First-principles data

Compound & Space group & Case & Method & Result \\
\hline
intermetallic LiCu6In & No. 187 & - & DFT-PBEsol & cell volume per atom 12.7 Å³ per atom \\
ordered InAs0.25P0.25Sb0.5 & No. 82 & +2% uniaxial strain along [001] & MACE-MPA-0+D3(BJ) (machine-learned potential) & lowest zone-center optical phonon frequency (negative if imaginary) 41.30 1/cm \\